Q: What does r2SCAN give for Sn at the coincidence interface of Mo(110) with N-terminated wurtzite AlN(000-1) (most stable site, one solute atom per 0.84 nm², matched at 6:5 surface cells, rotated by 19.5°, AlN strained by 1.4% and -0.6%) (remark: an idealized interface, with no sites tried inside the AlN)?
A: The nearest N neighbor distance of the Sn solute is 2.29 Å, the nearest Mo neighbor distance of the Sn solute is 2.77 Å, the nearest Al neighbor distance of the Sn solute is 2.95 Å, the Bader charge of the Sn solute is 0.09 e and the atomic volume of the Sn solute (Voronoi) is 16.4 Å^3.